Simulation summary

Li2Fe(PO4)2 (space group P-1) was studied in HSE06 hybrid DFT, where its calculated energy band gap equals 2.52 eV.
Ti2AsSe6 (space group C2/m) was studied in r2SCAN+rVV10, where its magnitude of the As quadrupole coupling constant equals 31.6 MHz and its highest nuclear quadrupole resonance frequency of arsenic equals 16.0 MHz.
Within r2SCAN+rVV10, InTi3Se6 (space group R-3) is found to have a bulk resistivity times mean free path along the axis where the product is largest of 227 ×10⁻¹⁶ Ω m².
Within r2SCAN meta-GGA, RhPt5Sn2 (space group Pbam) is found to have a number of 5p electrons per tin atom in filled states of 2.5 and an occupied Sn 5p band center relative to the Fermi level of -5.17 eV.